Simulation summary

DFT-HSE06 run on CrGeO4(100) in I4_1md, no. 109, 9.3 Å thick layer finished: magnetic moment = 0.33 μB per atom
DFT-PBEsol run on La2CrAl3 in P6_3/mmc, no. 194 finished: magnetic moment = 0.40 μB per atom
GAM run on Fe2CoNiPt2 in Amm2 finished: magnetic moment = 1.58 μB per atom
DFT-r2SCAN run on MoSn2O6(001) in P4_2/mnm, no. 136, 19.4 Å thick layer finished: magnetic moment = 0.11 μB per atom
DFT-r2SCAN run on FeNiCu2(110) in P4mm, no. 99, 7.1 Å thick layer finished: magnetic moment = 0.93 μB per atom
DFT-PBEsol run on Fe2Co4CGe2(101) in I4/mmm, no. 139, 12.4 Å thick layer (remark: doubtful) finished: magnetic moment = 0.23 μB per atom
r²SCAN+rVV10 run on Co2Pt3Cu7 in Cmmm, no. 65 finished: magnetic moment = 0.40 μB per atom
r²SCAN+rVV10 run on RuIr4Co3(110) in P4/mmm, no. 123, 3.7 Å thick layer finished: magnetic moment = 1.22 μB per atom